crystal  case  method  remark  result
methylated amorphous SiO$_2$ as a model for SiOCH, with 2.8 Si–CH$_3$ nm⁻² and 1.4 OH nm⁻²  reaction C5HF6O2* + H2 → Hhfac + H* at a full inhibitor layer of hexafluoroacetylacetone (enol) (bound by Hhfac + OH* → C5HO2F6* + H2O; 0.7 per nm²), lateral cell area: 1.45 nm²  r2SCAN+rVV10  this method missed its lab check on layers' densities and losses; one patch of a glass that a learned potential made; the slab may have a lower form  activation barrier relative to the adsorbed state 1.65 eV; TS energy relative to separated reactants 1.61 eV; reaction energy before product desorption, relative to the separated reactants 0.37 eV; energy of the separated products relative to the separated reactants 0.98 eV; energy cost of desorbing the volatile by-product 0.61 eV
gaseous WH2F  name: fluorodihydridotungsten  binary-encounter-Bethe (BEB) theory on Hartree-Fock orbitals with an ωB97M-V threshold  not checked against measurements; Hartree-Fock's electronic state may differ from DFT's  total electron-impact ionization cross section Q$_{ion}$(70 eV) 6.75 Å²; total electron-impact ionization cross section Q$_{ion}$(100 eV) 6.65 Å²; total electron-impact ionization cross section Q$_{ion}$(200 eV) 5.45 Å²; total electron-impact ionization cross section Q$_{ion}$(500 eV) 3.32 Å²; total electron-impact ionization cross section Q$_{ion}$(1000 eV) 2.04 Å²
elementary step RuO(acac)* → O* + Ru(acac)* over Ru(10$\bar{1}$1)  acac: acetylacetonate  harmonic transition-state theory on rev-vdW-DF2  this method missed its lab check on barriers; close to its periodic image, so may depend on the cell's size  log₁₀(k_−1/s⁻¹), reverse step, per site with θ = 1 for each reacting adsorbate, T = 300 °C 7.7
bilayer of α-In2Se3 (fourfold side up) on α-In2Se3 (fourfold side down) midway between AbBcA BaCcB and AbBcA CbAaC stacking  stacking written from the bottom layer up, anion sites capitalized  HSE06-D3(BJ) on r2SCAN+rVV10 geometries  not checked against measurements; a layer's own planes slip at some shifts, so it may keep its form only by symmetry; sensitive to the layer spacing, which this method didn't relax  energy measured from that of the AbBcA BaCcB stacking sequence 32.81 meV per unit cell